In4Te3 (R-3m); HSE06; electronic density of states near the Fermi level (within about 0.2 eV): 0.408 states/eV per atom
GaAs2 (Pa-3, No. 205); LDA; average volume per atom: 20 Å³/atom
Tl3SbS3 (Cm, No. 8); HSE06; ΔH_f: 0.0 eV/atom
CoIrW2 (I4/mmm, No. 139); HSE06; ΔH_f: 0.1 eV/atom
InAg2AlO4 (P-3m1, No. 164); HSE06; calculated band gap E_g: 2.1 eV
Ti2PbO5 (Pmmn, No. 59); evGW0@PBEsol; calculated smallest direct gap: 5.201 eV
Zn4Ag3Cu (P4/mmm, No. 123); r2SCAN; electronic density of states near the Fermi level (within about 0.2 eV): 0.227 states/eV per atom
BaMg2P2 (Fddd); PBEsol; ΔH_f: -0.9 eV/atom
GaCdPdBa (R3m, No. 160), -2% uniaxial strain along [0001]; PBEsol; average volume per atom: 25 Å³/atom
AgPd2Sc (P4/mmm, No. 123); r2SCAN; lowest Γ-point phonon frequency excluding acoustic modes (imaginary reported as negative): 124.8 1/cm
BiBa2Na2Sb (P-4m2, No. 115); PBE0; calculated band gap E_g: 2.1 eV
Ga4P3As (P3m1, No. 156), -1% biaxial strain in the (11-20) plane; HISS; calculated smallest direct gap: 2.070 eV
PtK2S2 (Immm, No. 71), +1% biaxial strain in the (010) plane; M06; calculated smallest direct gap: 4.103 eV
TiHf2O6 (C2/m, No. 12); SevenNet-l3i5 (machine-learned potential); Hill shear modulus: 54.04 GPa; VRH Young's modulus: 143.6 GPa; maximum zone-centre vibrational frequency of the computational cell: 761.6 1/cm; alloy formation enthalpy from the C2/m parent compounds HfO2 and TiO2: 6.016 meV per atom; Hill-averaged Poisson ratio: 0.329; speed of sound (longitudinal, polycrystalline): 5.623 km s⁻¹
RbLi2PSeS3 (Cm, No. 8); r2SCAN; maximum zone-centre vibrational frequency of the computational cell: 540.0 1/cm; alloy formation enthalpy from the I-42m parent compounds Li2RbPS4 and Li2RbPSe4: 2.428 meV per atom
LaPd2Al (R-3m); PET-OMAD-S (machine-learned potential); ΔH_f: -0.8 eV/atom